{"compound": "Lu2CI2", "space_group": "P-3m1", "method": "r2SCAN+SOC", "r2SCAN band gap with spin-orbit coupling [eV]": 0.38}
{"compound": "AgCNH2S2", "space_group": "I-42d", "method": "r2SCAN", "cell volume per atom [Å³ per atom]": 14.0}
{"compound": "CuNbO3Cl", "space_group": "P-1", "method": "r2SCAN", "cell volume per atom [Å³ per atom]": 14.4}
{"compound": "Al3LuCaO7", "space_group": "P21", "method": "r2SCAN", "magnitude of C_Q(Lu) [MHz]": 2045, "highest ν_NQR(Lu) [MHz]": 437}